We ran HSE on a neutral Se interstitial in HgZnSe2 in Pmn21 (32-atom cell) and found that its computed widest gap near the Fermi level is 0.811 eV and its computed gap between filled and empty levels is 0.811 eV.
We ran PET-OMat-S (machine-learned potential) on Co2Si3Ge in Pn-3m and found that its shear modulus (Hill average) is 63.41 GPa, its Young's modulus (Hill average) is 167.6 GPa, its highest zone-centre vibration of the computed cell is 338.0 cm⁻¹, its energy of mixing from CoSi2 and CoGe2 in the Fm-3m structure is 27.74 meV/atom, its Poisson's ratio (Hill average) is 0.321 and its longitudinal speed of sound in a polycrystal is 6.536 km/s.
When the neutral V_Ba defect in BaSrGe2 in Pmc2_1 (32 atoms per supercell, pure elements as reference) is calculated with SevenNet-0 (machine-learned potential), the defect formation energy is 1.77 eV.
When the Zn_Au defect (6-fold site) in Au7CuIn2Sb2 in Fmmm (1 out of 14) is calculated with PET-MAD-S 1.6 (machine-learned potential), the substitution energy is 0.38 eV.
We ran r²SCAN on the neutral Pt_Ni defect in Y3Pt2Ni in P2_1/m (24-site supercell) and found that its density of states within about 0.4 eV of the Fermi level is 0.605 states/eV per atom.
We ran r²SCAN on the (010) surface of AgSbTe2 in C2/m (4.3 Å film) and found that its electron affinity is 3.57 eV.
When the neutral Y_Sc defect (site 2 of 2) in YSc7N8 in Fm-3m (32 atoms per supercell, pure elements as reference) is calculated with BEEF-vdW, the defect formation energy is 1.11 eV.
When the neutral V_Mn defect in CaMn2Bi2 in P-3m1 (30 atoms per supercell, pure elements as reference) is calculated with rMS-RPBEl (remark: doubtful: it includes the strain energy of another functional's geometry), the defect formation energy is 0.89 eV.